Calculated properties

Crystal & Space group & Case & Functional & Remark & Result \\
\hline
a-Ga-Zn-O (cation ratio Ga:Zn = 1:1) & - & Ga atom (bonded to 4 O; 3.42 Å from the defect) at interstitial H (charge +1; as a hydroxyl; nearest metals Ga at 2.4 Å, Zn at 2.4 Å, Ga at 2.7 Å, Ga at 2.7 Å and Zn at 2.9 Å) & r²SCAN & not checked against measurements; a learned potential made the glass; includes a lasting rearrangement of the glass; without the cell's charged background, about 0.2 eV higher per unit of positive charge; with the core hole its sign may differ & initial-state chemical shift of the Ga 1s binding energy from its mean in the defect-free film 0.00 eV; initial-state Ga 1s core-level binding energy shift relative to the same atom in the defect-free structure 0.04 eV \\
a-In-Ga-O (cation ratio In:Ga = 1:2) & - & O atom (bonded to 2 In and 1 Ga at 1.79 to 2.17 Å) (the lower in coupling of 2 such), melt-quench model no. 3, without defects & r²SCAN & such values missed their lab check; a learned potential made the glass & ¹⁷O C_Q -3.70 MHz; asymmetry parameter of the nuclear quadrupole interaction 0.77 \\
amorphous SiO2 with 4.1 OH per nm² & - & band of the O-H stretch of hydrogen-bonded OH bonded to Si (one mode per cell) at the reacting site after the step O-H* + (O)2MoCl3* → (O)3MoCl2* + HCl (earlier: MoCl5 binds at O-H and loses Cl as HCl, then the grafted group loses Cl as HCl to another O-H), 1.5 nm² cell & r2SCAN+rVV10 & such values missed their lab check in r2SCAN+rVV10; one small patch, and a learned potential made the glass; the product may have lower forms & wave number (harmonic) 3654 cm-1; vibrational wavenumber in the harmonic approximation with hydrogen exchanged for deuterium 2659 cm-1 \\
CoAl & Pm-3m & under a constant hydrostatic pressure of 8 GPa, in tension along [111], other stresses relaxed, stress and strain counted from the hydrostatic state & r²SCAN & run without spin, though a magnetic state lies lower at the highest stress & shortest Co–Al bond length at peak stress among bonds present in the unstrained crystal 2.39 angstrom; maximum Co–Al bond length at peak stress (bonds as defined in the unstrained crystal) 3.08 angstrom; shortest interatomic distance d(Co–Co) at the highest stress for pairs that were neighbours before straining 2.97 angstrom; longest Co–Co bond length at peak stress (bonds as defined in the unstrained crystal) 2.97 angstrom; shortest interatomic distance d(Al–Al) at the highest stress for pairs that were neighbours before straining 2.97 angstrom; longest Al–Al bond length at peak stress (bonds as defined in the unstrained crystal) 2.97 angstrom \\
reaction RuCp2* → Ru(cyclo[CCHCHCHCH])(Cp)* + H* on Ru(10-15) precovered with 8.9 O per nm² & - & supercell area of 1.69 nm² & harmonic transition-state theory on optB88-vdW//rev-vdW-DF2 & the same calculation in rev-vdW-DF2 missed its lab check on clean surfaces' barriers; the layer has a lower arrangement that the search missed; the layer rearranges into a higher form than its reference, and a lower one may exist; the search may have missed a lower arrangement of the layer; may be too fast, as any rise to the separated fragments isn't counted & log10 of the unblocked reaction probability per gas-surface encounter at 300 °C (no blocking by the layer) 0.0 \\
a-In-Zn-O (cation ratio In:Zn = 5:1) & - & O atom (bonded to 3 In at 2.07 Å), melt-quench model no. 4, without defects & HSE06 on r2SCAN geometries & such values missed their lab check; a learned potential made the glass & ¹⁷O C_Q 6.13 MHz \\
intermediate in the aqueous cleavage of the Si-N bond of Si(NH2)3-NH2 (a cluster model of silicon nitride) by water & - & 1 further explicit water, in pure water, associative path; at this point: adduct & ωB97M-V/SMD//B3LYP-D4 & - & Si-N WBO (bond to leaving group) 0.34; partial charge on the central Si from IAO population analysis 1.72 e; IAO charge q(N) of the leaving atom -0.77 e; Wiberg bond order of the new Si–O bond 0.60 \\
MoSi2 & I4/mmm & La on Mo's site & r²SCAN & not checked against measurements; may not be converged with the cell's size & solution energy of La relative to bulk La and bulk Mo 7.30 eV \\
monoclinic ZrO2 & P21/c & Cl on O's site next to interstitial O, charge -2, spin 1/2, on the O site with 3 Zr at a mean 2.09 Å, about C1 symmetry, nucleus: Zr with 7 O at 2.05 to 2.28 Å, 5.63 Å from the atom with the most spin & DD-PBE0 on HSE06 geometries & - & site spin magnetisation (Voronoi-cell integration) 0.004 electrons \\
reaction MoH2Cp2* → MoHCp2* + H* on Mo(321) precovered with 1.8 (Cp) per nm² & - & supercell area of 1.67 nm² & rev-vdW-DF2 & - & Mo-H bond length in the transition state (breaking bond) 2.10 angstrom; abs(ν_imag) at the TS, rigid slab 386 cm-1; transition-state net Bader charge of the adsorbate -1.71 e; ZPVE correction to the forward barrier height -0.04 eV \\
a-In-Ga-O (cation ratio In:Ga = 1:1) & - & O atom (neighbours Ga at 2.00 Å (which has 4 O), In at 2.15 Å (5 O), In at 2.24 Å (6 O), In at 2.39 Å (6 O); 2.19 Å from the defect) at an O vacancy (charge +2; the missing O was bonded to 1 In and 3 Ga; nearest metals Ga at 2.2 Å, Ga at 2.3 Å, Ga at 2.3 Å, In at 2.7 Å and Ga at 3.0 Å) & HSE06 ΔSCF on r2SCAN geometries & not checked against measurements; a learned potential made the glass; without the cell's charged background, about 0.2 eV higher per unit of positive charge & O 1s XPS binding energy shift vs. the mean over O atoms in the defect-free film 0.24 eV \\
an O vacancy with added 2 H near the interface of amorphous SiO2 on amorphous InGaZnO4 & - & 3.1 Å into the amorphous InGaZnO4 from interface 2 & HSE06 & one site in one model; the glass itself may hold the carrier; the passivant doesn't stay bonded at the defect; an unsure charge correction; this method missed its lab check & +4/+2 CTL referenced to the VBM of amorphous InGaZnO4 2.31 eV \\